1. Y₂Sc₂O (space group P4/mmm), (001)-oriented surface, 2 Sc termination above Y₂O: r2SCAN meta-GGA E_vac − EF 2.62 eV